Calculated properties

monoclinic selenium (C2/m, no. 12), pressure: 1 GPa
functional: r2SCAN+D3(BJ)
distance from selenium to the furthest atom in its first coordination sphere: 2.158 Å
relative volume variation: -6.028 %

MgGa2Se3Te (P1), +1.5% uniaxial strain along [010]
functional: r2SCAN
distance from selenium to the furthest atom in its first coordination sphere: 2.605 Å
average transverse strain: -0.469 %

BaYCuSe3 (Cmcm), -1% biaxial strain in the (001) plane
functional: r2SCAN
distance from selenium to the furthest atom in its first coordination sphere: 2.834 Å
out-of-plane strain normal to (001): 0.497 %

monoclinic Cu$_2$CdGeSe$_3$Te (Cm, no. 8), [010] axis strained uniaxially by +0.5%
functional: r2SCAN
distance from selenium to the furthest atom in its first coordination sphere: 2.688 Å
average transverse strain: -0.165 %

monoclinic nickel phosphorus triselenide (C2/m, no. 12), (001) in-plane biaxial strain of +2.4%
functional: r2SCAN+rVV10
remark: not the ground state
distance from selenium to the furthest atom in its first coordination sphere: 2.227 Å
out-of-plane strain normal to (001): -1.067 %

orthorhombic Cd$_5$Hg$_2$S$_6$Se (Imm2, no. 44), [100] axis strained uniaxially by -1%
functional: HSE06
distance from selenium to the furthest atom in its first coordination sphere: 2.651 Å
average transverse strain: 0.351 %

β-digallium triselenide (Cc, no. 9), (010) in-plane biaxial strain of +4.5%
functional: r2SCAN
distance from selenium to the furthest atom in its first coordination sphere: 2.528 Å
out-of-plane strain normal to (010): -1.920 %

orthorhombic Sc$_3$GeSe$_2$ (Immm, no. 71), [100] axis strained uniaxially by -1.5%
functional: r2SCAN
distance from selenium to the furthest atom in its first coordination sphere: 2.794 Å
average transverse strain: 0.370 %

monoclinic Ge$_2$TeSe$_4$S$_2$ (C2, no. 5), [010] axis strained uniaxially by -1%
functional: r2SCAN+rVV10
distance from selenium to the furthest atom in its first coordination sphere: 2.772 Å
average transverse strain: 0.325 %

orthorhombic Cd$_2$Mg$_2$S$_3$Se (Pmm2, no. 25), pressure: 2 GPa
functional: r2SCAN
distance from selenium to the furthest atom in its first coordination sphere: 2.608 Å
relative volume variation: -3.198 %

In3GaSe2S2 (Cm), at 6 GPa
functional: r2SCAN+D3(BJ)
distance from selenium to the furthest atom in its first coordination sphere: 2.707 Å
relative volume variation: -14.75 %

orthorhombic Fr$_4$Au$_4$Se$_3$S (Imm2, no. 44), pressure: 1.5 GPa
functional: r2SCAN
distance from selenium to the furthest atom in its first coordination sphere: 2.432 Å
relative volume variation: -8.100 %